Calculated properties

SevenNet-l3i5 (machine-learned potential) run on monoclinic Mg-Pd-Sn compound Mg2Pd4Sn3 [C2/m, no. 12] (remark: without LO-TO splitting) finished: highest-frequency Γ mode without LO–TO splitting = 210 cm⁻¹
r2SCAN meta-GGA run on monoclinic Au-Ag-In compound Au6AgIn3 [P21/m, no. 11] (remark: without LO-TO splitting) finished: highest-frequency Γ mode without LO–TO splitting = 168 cm⁻¹
PET-OMat-S (machine-learned potential) run on tetragonal copper germanide (Cu8Ge) [I4/mmm, no. 139] (remark: without LO-TO splitting) finished: highest-frequency Γ mode without LO–TO splitting = 206 cm⁻¹
PET-OMat-S (machine-learned potential) run on tetragonal magnesium zinc selenide (MgZnSe2) [I-42d, no. 122] (remark: without LO-TO splitting) finished: highest-frequency Γ mode without LO–TO splitting = 284 cm⁻¹